{"compound": "silicon (100) surface in the 2×1 reconstruction with one hydrogen atom at each end of every dimer", "system": "etch step H2O2(g) → H2O (near the surface, with no covalent bond to it) + O (on the site's neighbour Si and a further Si), with the surface's Si-Si parted (the first reaction of H2O2 near the Si-Si back bond of (*Si)2(*SiH)SiH; biaxially strained by -2%), 1.14 nm² surface cell", "method": "r²SCAN+rVV10", "remark": "not checked against measurements", "pre-reaction adsorption energy (negative = favorable) [eV]": -0.27}
{"compound": "dried amorphous SiO2, with strained, exposed Si and 1.4 free OH per nm²", "system": "reaction O-H* + Si2Cl6 → O-Si(SiCl3)Cl2* + HCl (first ligand exchange; SiCl3 = trichlorosilyl), 1.45 nm² supercell", "method": "HSE06-D3(BJ)//r²SCAN+rVV10 with a ωB97M-V cluster correction", "remark": "not checked against measurements; may bind too strongly, as part of the slab is held; one patch of a glass that a learned potential made", "adsorption energy prior to reaction (negative values indicate binding) [eV]": -0.94}
{"compound": "H-terminated Ge(111) (one H per surface Ge atom)", "system": "etch step (*Ge)Ge(OH)3 + HCl(g) → *GeH + GeCl(OH)3(g) (HCl breaking the last Ge-Ge back bond), 1.25 nm² surface cell", "method": "r²SCAN+rVV10", "remark": "not checked against measurements", "pre-reaction adsorption energy (negative = favorable) [eV]": -0.46, "net energy change from isolated reactants to isolated products [eV]": 0.04, "energy of the adsorbed products relative to the separated reactants [eV]": -0.27, "desorption energy of the gas-phase product [eV]": 0.31}
{"compound": "β-Si₃N₄(0001) with respective NH₂ and NH surface densities of 6.0 and 6.0 nm⁻²", "system": "reaction N-H* + SnCl4 → N-SnCl3* + HCl (first ligand exchange), 1.50 nm² supercell", "method": "rev-vdW-DF2//r²SCAN+rVV10", "remark": "not checked against measurements", "adsorption energy prior to reaction (negative values indicate binding) [eV]": -1.04, "net energy change from isolated reactants to isolated products [eV]": 0.17, "ΔE (separated reactants → adsorbed products, before desorption) [eV]": 0.12, "desorption energy of the gas-phase product [eV]": 0.05}